First-principles data

According to r2SCAN+rVV10, wurtzite AlN with C replacing N at the 180° domain wall on (21-30) (an IDB* with a kink every 2½ cells, whose step moves those kinks, charge -1, one defect per 123 Å² of wall) has a shortest bond length of C at its most favorable position at the domain wall of 1.87 Å, a Bader charge of C at its most stable site at the domain wall of -3.10 e, a min. C bond length (preferred domain) of 1.88 Å and a Bader charge on C in the energetically favored domain of -3.09 e.